Computed values

A Ga atom (bonded to 5 O at 1.85 to 2.05 Å) in underdense amorphous InGaZnO4 of density 5.53 g/cm³ (defect-free quenched configuration #5) was studied in r²SCAN with semicore states (remark: such values missed their lab check; a learned potential made the glass), where its ⁷¹Ga quadrupole coupling constant (C_Q) equals -23.6 MHz.